Calculated properties

* MoS2 (space group P6_3/mmc, no. 194), 2H phase, stretched in the [10-10] direction, transverse and shear stresses relaxed: optB88-vdW (remark: not checked against measurements) engineering strain at the peak of the tensile stress–strain curve 25 %
* HfO2 (space group Pca2_1, no. 29), polar orthorhombic cell, lattice parameters b < c < a, [100] uniaxial tension, remaining stresses fully relaxed: GGA-PBEsol (remark: not checked against measurements; the functionals may not fail in the same way) engineering strain at the peak of the tensile stress–strain curve 5.6 %
* Pd (space group Fm-3m), in tension along [111], other stresses relaxed: r²SCAN (remark: not checked against measurements; a lower, probably false magnetic state was set aside; in r2SCAN an instability sets in before the peak) engineering strain at the peak of the tensile stress–strain curve 27.5 %
* GaS (space group P6_3/mmc, no. 194), β-GaS structure, uniaxial tensile stress along [0001]: r2SCAN+rVV10 (remark: not checked against measurements; the structure may change to another form before the highest stress) engineering strain at the peak of the tensile stress–strain curve 6.7 %
* NbAl3 (space group I4/mmm, no. 139), D0₂₂-type, tensile strain along [101] with all other stress components relaxed: GGA-PBEsol (remark: not checked against measurements) engineering strain at the peak of the tensile stress–strain curve 16.5 %
* Mo2C (space group Pbcn, no. 60), ζ-Fe2N-type structure (a < c < b), uniaxial tension along [001], other stresses relaxed: GGA-PBEsol (remark: not checked against measurements; in r2SCAN an instability sets in before the peak) engineering strain at the peak of the tensile stress–strain curve 22.5 %